Calculated properties

Task: estimate the transition-state theory on optB88-vdW//r²SCAN+rVV10 result for the reaction Ru(chd)(CO)3 → C9H7O3Ru* + H* (by C-H scission; Ru(chd)(CO)3 = tricarbonyl(1,3-cyclohexadiene)ruthenium) at a full inhibitor layer of pyridine (bound by pyridine → pyridine*; 2.5 per nm²) on bare Ru(0001) (1.57 nm² cell, gas at 10 Pa) (remark: not checked against measurements; no path to this product was searched; the inhibitors move aside, over an unknown barrier; with estimated vibrations).
Answer: log10 of the net turnover frequency in s⁻¹ at 150 °C, neglecting competing reactions -14.7, log10 of the net turnover frequency in s⁻¹ at 250 °C, neglecting competing reactions -12.7 and log10 of the net turnover frequency in s⁻¹ at 350 °C, neglecting competing reactions -11.3

Q: What does transition-state theory on optB88-vdW//r²SCAN+rVV10 give for the reaction O-H* + MoCl5 → O-MoCl4* + HCl at a full inhibitor layer of (dimethylamino)trimethylsilane (bound by SiMe3(NMe2) + H* → SiC3H9* + C2H7N; 2.7 per nm²), less one molecule per cell, on a-Al$_{2}$O$_{3}$ slab with 7.2 surface OH per nm² (1.11 nm² cell, gas at 10 Pa) (remark: not checked against measurements; one patch of a glass that a learned potential made; the slab has a lower form; with estimated vibrations)?
A: The log10 of the net turnover frequency in s⁻¹ at 250 °C, neglecting competing reactions is 4.1, the log10 of the net turnover frequency in s⁻¹ at 400 °C, neglecting competing reactions is 4.1 and the log10 of the net turnover frequency in s⁻¹ at 550 °C, neglecting competing reactions is 4.0.

Q: What does transition-state theory on rev-vdW-DF2//r²SCAN+rVV10 give for the reaction imidazole → C3H3N2* + H* (by C-H scission) on clean (110) surface of tungsten (1.13 nm² cell, gas at 10 Pa) (remark: this method missed its lab check on sticking probabilities; a lower path may exist; assumes that the H is carried off)?
A: The log10 of the net turnover frequency in s⁻¹ at 150 °C, neglecting competing reactions is 2.5, the log10 of the net turnover frequency in s⁻¹ at 250 °C, neglecting competing reactions is 4.2, the log10 of the net turnover frequency in s⁻¹ at 350 °C, neglecting competing reactions is 4.4 and the log10 of the net turnover frequency in s⁻¹ at 450 °C, neglecting competing reactions is 4.4.

Q: What does transition-state theory on rev-vdW-DF2//r²SCAN+rVV10 give for the reaction O-H* + HfCp(NMe2)3 → O-Hf(C5H5)(NMe2)2* + HNMe2 (HfCp(NMe2)3 = (cyclopentadienyl)tris(dimethylamido)hafnium) at a full inhibitor layer of butyltrihydroxysilane (bound by Si(nBu)(OH)3 + H* → SiC4H11O2* + H2O; 2.8 per nm²) on a-SiO$_{2}$ slab with 4.1 surface OH per nm² (1.45 nm² cell, gas at 10 Pa) (remark: not checked against measurements; an unconfirmed saddle; one patch of a glass that a learned potential made; the separated products may be too high; the slab has a lower form; with estimated vibrations)?
A: The log10 of the net turnover frequency in s⁻¹ at 150 °C, neglecting competing reactions is -13.1, the log10 of the net turnover frequency in s⁻¹ at 250 °C, neglecting competing reactions is -11.6 and the log10 of the net turnover frequency in s⁻¹ at 350 °C, neglecting competing reactions is -10.5.